LaZrN2 (R-3m) | r2SCAN meta-GGA | shear modulus: 118 GPa | Young's modulus: 292 GPa
TiRu4Si3 (Im-3m) | r2SCAN meta-GGA | shear modulus: 150 GPa | Young's modulus: 381 GPa
rhombohedral PbMg$_2$ZrO$_6$ (No. 148) | r2SCAN meta-GGA | shear modulus: 72 GPa | Young's modulus: 185 GPa
L12 Mn3Ge (Pm-3m) | r2SCAN meta-GGA | shear modulus: 67 GPa | Young's modulus: 160 GPa
trigonal LaBiHfO$_6$ (No. 149) | r2SCAN meta-GGA | shear modulus: 50 GPa | Young's modulus: 133 GPa
monoclinic KHf$_2$TiN$_4$ (No. 6) | GGA-PBEsol | shear modulus: 102 GPa | Young's modulus: 254 GPa
monoclinic LaHfO$_3$F (No. 9) | r2SCAN meta-GGA | shear modulus: 63 GPa | Young's modulus: 164 GPa
orthorhombic Nb$_3$Mn$_2$Si$_3$ (No. 63) | r2SCAN meta-GGA | shear modulus: 104 GPa | Young's modulus: 259 GPa
monoclinic LaCoSi$_3$ (No. 12) | r2SCAN meta-GGA | shear modulus: 63 GPa | Young's modulus: 159 GPa
monoclinic Bi$_3$InS$_6$ (No. 11) | r2SCAN+rVV10 | shear modulus: 23 GPa | Young's modulus: 60 GPa
orthorhombic Ti$_3$N$_4$ (No. 65) | r2SCAN meta-GGA | shear modulus: 162 GPa | Young's modulus: 394 GPa
hexagonal Hf$_{10}$C$_6$As$_5$ (No. 194) | r2SCAN meta-GGA | shear modulus: 123 GPa | Young's modulus: 301 GPa
Tb3Co2Ge3 (Cmcm) | r2SCAN meta-GGA | shear modulus: 64 GPa | Young's modulus: 158 GPa
tetragonal Mg$_2$Zn$_2$TeS$_3$ (No. 115) | r2SCAN meta-GGA | shear modulus: 25 GPa | Young's modulus: 66 GPa
tetragonal RbCuZnS$_2$ (No. 119) | r2SCAN+rVV10 | shear modulus: 23 GPa | Young's modulus: 59 GPa
Cs3NaPt2Te6 (C2/m) | r2SCAN+rVV10 | shear modulus: 14 GPa | Young's modulus: 36 GPa
tetragonal Ta$_5$SeS$_2$ (No. 99) | r2SCAN+D4 | shear modulus: 51 GPa | Young's modulus: 126 GPa
tetragonal MoGaAl (No. 141) | r2SCAN meta-GGA | shear modulus: 111 GPa | Young's modulus: 271 GPa
tetragonal Ta$_2$MnCo$_5$B$_2$ (No. 127) | r2SCAN meta-GGA | shear modulus: 149 GPa | Young's modulus: 374 GPa
monoclinic WMoO$_6$ (No. 4) | r2SCAN+U+rVV10 | shear modulus: 53 GPa | Young's modulus: 118 GPa
monoclinic AgMgGaTe$_3$ (No. 8) | r2SCAN+rVV10 | shear modulus: 14 GPa | Young's modulus: 38 GPa
monoclinic LiMg$_3$InO$_5$ (No. 8) | r2SCAN+rVV10 | shear modulus: 109 GPa | Young's modulus: 264 GPa
tetragonal In$_3$GaN$_4$ (No. 121) | r2SCAN+rVV10 | shear modulus: 65 GPa | Young's modulus: 170 GPa
hexagonal close-packed Ni | r2SCAN meta-GGA | shear modulus: 93 GPa | Young's modulus: 243 GPa; vs experiment: Ni (Fm-3m): shear modulus 77 GPa (approximate), Young's modulus 207 GPa (bulk)